amorphous SiO₂ with 4.1 OH/nm², reaction C4H12NSi* + H2 → C4H13NSi + H* at a full inhibitor layer of bis(dimethylamino)dimethylsilane (bound by SiMe2(NMe2)2 + H* → SiC4H12N* + C2H7N; 2.1 per nm²), 1.45 nm² periodic slab model; r2SCAN+rVV10 (remark: one patch of a glass that a learned potential made; the slab has a lower form); length of the new H-O bond in the product 0.96 Å